Calculated properties

According to transition-state theory on HSE06-D3(BJ)//r2SCAN+rVV10, bis(ethylbenzene)molybdenum adsorbed on a full inhibitor layer of bis(dimethylamino)dimethylsilane (bound by SiMe2(NMe2)2 + H* → SiC4H12N* + C2H7N; 2.1 per nm²), less one molecule per cell, on a-SiO₂ (4.1 OH/nm²) (1.45 nm² supercell, gas pressure 10 Pa) (remark: not checked against measurements; one patch of a glass that a learned potential made; the reference layer relaxed to a lower form; the slab has a lower form; with estimated vibrations) has a log10 θ_mol,eq (fractional, non-reactive) at 250 °C of -5.5.

According to transition-state theory on optB88-vdW//r2SCAN+rVV10, tetrakis(tert-butoxo)hafnium adsorbed on a full inhibitor layer of 3-hexyne (bound by hexyne → C6H9* + ½ H2; 3.2 per nm²), less one molecule per cell, on clean (0001) surface of ruthenium (1.57 nm² supercell, gas pressure 10 Pa) (remark: not checked against measurements; with estimated vibrations) has a log10 θ_mol,eq (fractional, non-reactive) at 250 °C of -7.1.

According to transition-state theory on r2SCAN+rVV10, HfI4 adsorbed on β-Si3N4(0001) with 6.0 OH and 6.0 NH per nm² (1.50 nm² cell, gas at 10 Pa) (remark: not checked against measurements; includes a surface proton's move; the slab has a lower form) has a log10 θ_mol,eq (fractional, non-reactive) at 250 °C of -0.5.

At the transition-state theory on r2SCAN+rVV10 level, MoCl5 adsorbed on a full inhibitor layer of butylsilane (bound by SiH3(nBu) + H* → SiC4H11* + H2; 2.7 per nm²) on amorphous Al2O3 with 7.2 OH per nm² (1.11 nm² cell, gas at 10 Pa) (remark: not checked against measurements; one patch of a glass that a learned potential made; the slab has a lower form; with estimated vibrations) shows a log10 θ_mol,eq (fractional, non-reactive) at 400 °C of -7.3.

At the transition-state theory on rev-vdW-DF2//r2SCAN+rVV10 level, TaCl5 adsorbed on clean (110) surface of tungsten (1.13 nm² supercell, gas pressure 10 Pa) (remark: this method missed its lab check on desorption) shows a log10 θ_mol,eq (fractional, non-reactive) at 250 °C of 0.0.